DFT results

the (101) KBa₄Sr₃Bi₃Te₃ surface in P2₁/m, no. 11 was studied in r2SCAN+rVV10, where its ionisation energy equals 3.0 eV.
Within HSE, NaBa₂AlO₄ in P2₁3, no. 198 is found to have a theoretical bandgap energy of 4.3 eV.